DFT results

cesium hexabromotungstate(IV) (Cs₂WBr₆) (Fm3̄m), (111) surface, 12.2 Å thick; BEEF-vdW; work function 4.3 eV